First-principles data

| formula | symmetry | functional | mean atomic volume [Å3/atom] |
|---|---|---|---|
| Sn₄Pb₄C₅Ge₃ | P3m1, trigonal | rev-vdW-DF2 | 21.8 |